DFT results

When a (100) slab of Hf$_{2}$Nb$_{2}$CN$_{2}$ (space group Imm2) (t$_{film}$ = 6.6 Å) is calculated with DFT-PBEsol, the surface energy per unit area is 1.9 J m-2. We ran PET-MAD-S 1.6 (machine-learned potential) on the (110) surface of MgRuGa (space group I4mm) (13.5 Å film) and found that its surface energy per unit area is 1.6 J m-2. We ran TM on a (10-10) slab of Sr-Mg compound Sr$_{5}$Mg (space group P-62m) (t$_{film}$ = 6.1 Å) (remark: doubtful: it includes the strain energy of another functional's geometry) and found that its surface energy per unit area is 0.5 J m-2. When a (11-20) slab of Ru-Rh compound Ru$_{5}$Rh (space group P-6m2) (t$_{film}$ = 6.7 Å) is calculated with DFT-HSE06 (remark: doubtful: it includes the strain energy of another functional's geometry), the surface energy per unit area is 3.6 J m-2. When a (11-20) slab of MgIn$_{2}$As$_{2}$ (magnesium indium arsenide) (space group P6$_{3}$/mmc) (t$_{film}$ = 8.1 Å) is calculated with DFT-PBEsol, the surface energy per unit area is 0.6 J m-2. We ran SG4 on the (010) surface of Ca3Cu4Si2 (space group C2/m) (4.0 Å film) (remark: doubtful: it includes the strain energy of another functional's geometry) and found that its surface energy per unit area is 1.1 J m-2. We ran SevenNet-l3i5 (machine-learned potential) on the (100) surface of V8N (space group P42/mnm) (8.6 Å film) and found that its surface energy per unit area is 2.5 J m-2. We ran HSE12 on the (110) surface of MoRh4 (space group I4/m) (4.3 Å film) (remark: doubtful: it includes the strain energy of another functional's geometry) and found that its surface energy per unit area is 2.7 J m-2. We ran DFT-HSE06 on a (001) slab of terbium dodecaboride (space group Fm-3m) (t$_{film}$ = 7.4 Å) (remark: doubtful: it includes the strain energy of another functional's geometry) and found that its surface energy per unit area is 3.5 J m-2. When a (100) slab of Y$_{2}$S$_{2}$Se (space group Immm) (t$_{film}$ = 12.0 Å) is calculated with DFT-r2SCAN, the surface energy per unit area is 1.0 J m-2. When a (010) slab of La$_{3}$Ni$_{4}$Si$_{2}$ (lanthanum nickel silicide) (space group C2/m) (t$_{film}$ = 8.0 Å) is calculated with DFT (LDA) (remark: doubtful: it includes the strain energy of another functional's geometry), the surface energy per unit area is 1.6 J m-2. We ran r2SCAN+SOC on the (101) surface of Ru4CuAl5 (space group P4/m) (11.0 Å film) (remark: doubtful: it includes the strain energy of another functional's geometry) and found that its surface energy per unit area is 2.8 J m-2. When a (100) slab of La-Rh-Pd-Ga compound LaRhPdGa$_{2}$ (space group P4/nmm) (t$_{film}$ = 6.5 Å) is calculated with r2SCAN+SOC, the surface energy per unit area is 1.3 J m-2. When a (010) slab of InGa$_{3}$N$_{3}$As (space group Cm) (t$_{film}$ = 8.7 Å) is calculated with r2SCAN+D4, the surface energy per unit area is 0.6 J m-2. When the (001) surface of LuBiO4 (space group P2/c) (8.1 Å film) is calculated with vdW-DF2 (remark: doubtful: it includes the strain energy of another functional's geometry), the surface energy per unit area is 1.0 J m-2. When a (001) slab of dibarium silicide (space group Pnma) (t$_{film}$ = 5.0 Å) is calculated with DFT-r2SCAN, the surface energy per unit area is 0.3 J m-2.